First-principles data

According to r2SCAN + harmonic transition-state theory, Br interstitial migration in titanium aluminide in P4/mmm (fastest diffusion direction [001], 1 bar Br₂, dilute limit assumed, compound formation neglected) (remark: not checked against measurements; run without spin, though r2SCAN would give the crystal moments) has a log10 of the permeability in atoms/(m s) (100 °C) of -59.0, a log10 of the permeability in atoms/(m s) (400 °C) of -24.8 and a log10 of the permeability in atoms/(m s) (800 °C) of -8.8.
At the RPBE + harmonic transition-state theory on rescaled r2SCAN geometries and vibrations level, Br interstitial migration in cobalt monosilicide in P2₁3 (Br displaces a lattice Co atom and takes its site en route, Br₂ pressure of 1 bar, dilute-solution approximation, compound formation neglected) (remark: not checked against measurements; the small cell strains the interstitial, raising its energy; the small cell strains the saddle, raising its energy; one saddle of the network is mostly a move of host atoms, with an assumed prefactor; an unconverged hop may be higher) shows a log10 of the permeability in atoms/(m s) (100 °C) of -135.0, a log10 of the permeability in atoms/(m s) (400 °C) of -67.3 and a log10 of the permeability in atoms/(m s) (800 °C) of -36.0.